Computed values

Q: What does r2SCAN+rVV10 give for VMnFeMg (P-43m, #215) (remark: doubtful)?
A: The net moment is 1.02 μB per atom.

Q: What does PET-OMat-S (machine-learned potential) give for Fe5Sn (P-3m1, #164)?
A: The volume is 13.0 Å³ per atom.

Q: What does PBEsol give for Hf2InN (R3m, #160)?
A: The energy of formation is -1.16 eV per atom.

Q: What does r2SCAN give for Ba2MnB2O6 (C2/m, #12) (FM)?
A: The energy of formation is -2.85 eV per atom.

Q: What does r2SCAN+D3(BJ)-ATM give for C8H7BrSe2 (P-1, #2)?
A: The energy of formation is 0.04 eV per atom.

Q: What does PBEsol+D3(BJ) give for In2B2As3Sb (Fmm2)?
A: The computed band gap is 0.00 eV.

Q: What does r2SCAN give for Cu3AsSeS3 (Cm, #8)?
A: The volume is 18.9 Å³ per atom.

Q: What does HSE06 give for TiAuAg (I4mm, #107)?
A: The lowest optical phonon at the zone centre (negative if imaginary) is 127.5 cm⁻¹.

Q: What does Stillinger-Weber (force field) give for Cd2Hg2STe3 (P3m1)?
A: The bulk modulus is 47 GPa.

Q: What does PBEsol give for Cu2CdHfSe4 (Fmm2, #42)?
A: The volume is 23.8 Å³ per atom.

Q: What does B3PW91 give for TlMnF3 (Pm-3m, #221) (+2% strain applied along the [001] axis)?
A: The computed band gap is 4.44 eV.

Q: What does SevenNet-l3i5 (machine-learned potential) give for Ce2CuAuO2S2 (P21/m, #11)?
A: The volume is 17.5 Å³ per atom.

Q: What does PET-OMat-S (machine-learned potential) give for Mo3MnGa2C2 (P3m1, #156)?
A: The lowest optical phonon at the zone centre (negative if imaginary) is 77.26 cm⁻¹.

Task: estimate the vdW-DF-C09 result for HP1-SiS2 (P21/c, #14) (-3.6% strain applied along the [001] axis).
Answer: energy relative to the unstrained cell 4.471 meV/atom and uniaxial stress, positive in tension -1.726 GPa

Task: estimate the HISS result for Ag3Cu (Pmmn).
Answer: computed band gap 0.00 eV

Task: estimate the PBEsol result for Na3NiO2 (P42/mnm) (spins alternating (001) planes).
Answer: computed band gap 0.00 eV